## ScPdP (F-43m)
PBEsol results
remark: doubtful
average ε_∞: 16.16
isotropically averaged refractive index n(λ → ∞): 4.021

## Li2H4O2BrI (Pmm2)
r²SCAN+D3(BJ)-ATM results
average ε_∞: 3.017
isotropically averaged refractive index n(λ → ∞): 1.737

## CdGaAlSTe2Se (P1)
r2SCAN results
average ε_∞: 6.629
isotropically averaged refractive index n(λ → ∞): 2.575

## ordered AuGaSe1.5S0.5 (Cm)
PBEsol results
average ε_∞: 7.973
isotropically averaged refractive index n(λ → ∞): 2.824